According to DFT (r2SCAN), trigonal RbCuMo2O8 (#147) (remark: the magnetic order is undecided) has a maximum local moment m_max of 1.07 μB, a magnetic polarization J of 0.12 T and a lowest energy among non-FM spin configurations, referenced to FM of 0.0 meV per magnetic atom.
At the DFT (r2SCAN) level, tetragonal UCoC (#131) shows a maximum local moment m_max of 1.81 μB, a magnetic polarization J of 0.28 T, a magnitude of the spin polarisation P at the Fermi energy of 75 % and a lowest energy among non-FM spin configurations, referenced to FM of -56 meV per magnetic atom.
At the DFT (r2SCAN) level, orthorhombic BaFe2Co (#63) (remark: the magnetic order is undecided) shows a maximum local moment m_max of 2.82 μB, a magnetic polarization J of 0.89 T, a magnitude of the spin polarisation P at the Fermi energy of 43 % and a lowest energy among non-FM spin configurations, referenced to FM of 2 meV per magnetic atom.
According to DFT (r2SCAN), tetragonal Ag3(SO4)4 (#122) (remark: the magnetic order is undecided) has a maximum local moment m_max of 0.46 μB, a magnetic polarization J of 0.00 T and a lowest energy among non-FM spin configurations, referenced to FM of 0.0 meV per magnetic atom.